Formula; Space group; Functional; Result; lab value
Ba5SrZrO8; Immm; DFT (r2SCAN); "ρ_calc 5.422 g/cm^3; average nearest-neighbor distance 2.419 angstrom; a-axis length 7.466 angstrom; lattice constant b 7.648 angstrom; c-axis length 10.66 angstrom; mean bond length at the Sr site for 6-fold coordination 2.641 angstrom"; -
tetragonal BeZn₄S₅; I4̄m2; DFT (r2SCAN); "ρ_calc 3.870 g/cm^3; average nearest-neighbor distance 2.276 angstrom; a-axis length 3.727 angstrom; c-axis length 26.62 angstrom; average S-site bond length (4 nearest neighbors) 2.292 angstrom"; -
ScVO4; P2/c; DFT (r2SCAN); "ρ_calc 4.318 g/cm^3; average nearest-neighbor distance 1.831 angstrom; a-axis length 4.765 angstrom; lattice constant b 5.244 angstrom; c-axis length 4.960 angstrom; conventional-cell β 97.13 deg"; ScVO4 (I41/amd): density = 3600 kg/m³, or 3.6 g/cm³
tetragonal K₂TeO₄; I4̄2m; DFT (r2SCAN); "ρ_calc 2.450 g/cm^3; average nearest-neighbor distance 2.065 angstrom; a-axis length 6.415 angstrom; c-axis length 8.887 angstrom; average K-site bond length (4 nearest neighbors) 2.674 angstrom"; -
orthorhombic ordered Ge₀.₅Si₀.₅O₂; Cmmm; DFT (r2SCAN); "ρ_calc 5.346 g/cm^3; average nearest-neighbor distance 1.803 angstrom; a-axis length 6.045 angstrom; lattice constant b 6.111 angstrom; c-axis length 2.770 angstrom; average Ge-site bond length (6 nearest neighbors) 1.873 angstrom"; -
tetragonal ordered Ta₀.₂₅Nb₁.₇₅Pt; I4mm; DFT (r2SCAN); "ρ_calc 12.95 g/cm^3; average nearest-neighbor distance 2.739 angstrom; a-axis length 4.742 angstrom; c-axis length 18.38 angstrom; mean bond length at the Nb site for 14-fold coordination 3.024 angstrom; mean bond length at the Ta site for 14-fold coordination 3.045 angstrom"; -
VNbMoP3; R3; DFT (r2SCAN); "ρ_calc 6.301 g/cm^3; average nearest-neighbor distance 2.445 angstrom; a-axis length 5.618 angstrom; c-axis length 9.623 angstrom; average V-site bond length (6 nearest neighbors) 2.448 angstrom"; -
tetragonal Mg₃SnS₄; P4/mmm; DFT (r2SCAN); "ρ_calc 3.376 g/cm^3; average nearest-neighbor distance 2.589 angstrom; a-axis length 3.837 angstrom; c-axis length 10.69 angstrom; average Mg-site bond length (6 nearest neighbors) 2.684 angstrom"; -
rhombohedral NiGeF₆; R3̄; DFT (PBEsol); "ρ_calc 4.396 g/cm^3; average nearest-neighbor distance 1.838 angstrom; a-axis length 4.942 angstrom; c-axis length 13.14 angstrom; average Ni-site bond length (4 nearest neighbors) 1.992 angstrom"; -
monoclinic Ba₄SrN₂S₂; C2/m; DFT (r2SCAN); "ρ_calc 4.630 g/cm^3; average nearest-neighbor distance 2.776 angstrom; a-axis length 14.70 angstrom; c-axis length 8.323 angstrom; conventional-cell β 122.4 deg; mean bond length at the Sr site for 3-fold coordination 2.909 angstrom"; -
rhombohedral Ga₄PN₂Sb; R3m; DFT (r2SCAN); "ρ_calc 5.436 g/cm^3; average nearest-neighbor distance 2.159 angstrom; a-axis length 3.265 angstrom; c-axis length 45.63 angstrom; average N-site bond length (4 nearest neighbors) 1.979 angstrom"; -
trigonal TaSnS₃Se; P3m1; r2SCAN+D3(BJ); "ρ_calc 6.072 g/cm^3; average nearest-neighbor distance 2.552 angstrom; a-axis length 3.476 angstrom; c-axis length 12.41 angstrom; average Sn-site bond length (6 nearest neighbors) 2.574 angstrom"; -
cubic NbIrPb; F4̄3m; hybrid DFT (HSE06); "ρ_calc 13.35 g/cm^3; average nearest-neighbor distance 2.709 angstrom; a-axis length 6.257 angstrom; average Pb-site bond length (4 nearest neighbors) 2.709 angstrom"; -
orthorhombic Zr₆MnFe₂Rh₃; Cmmm; DFT (r2SCAN); "ρ_calc 8.367 g/cm^3; average nearest-neighbor distance 2.778 angstrom; a-axis length 4.578 angstrom; lattice constant b 13.72 angstrom; c-axis length 6.462 angstrom; mean bond length at the Mn site for 8-fold coordination 2.763 angstrom"; -
monoclinic SrZrPb₂O₇; C2; DFT (r2SCAN); "ρ_calc 7.598 g/cm^3; average nearest-neighbor distance 2.133 angstrom; a-axis length 7.509 angstrom; lattice constant b 7.589 angstrom; c-axis length 5.411 angstrom; conventional-cell β 91.44 deg"; -
hexagonal SrIr₃Ga₂; P6/mmm; DFT (r2SCAN); "ρ_calc 12.57 g/cm^3; average nearest-neighbor distance 2.652 angstrom; a-axis length 5.604 angstrom; c-axis length 3.905 angstrom; average Ir-site bond length (8 nearest neighbors) 2.669 angstrom"; -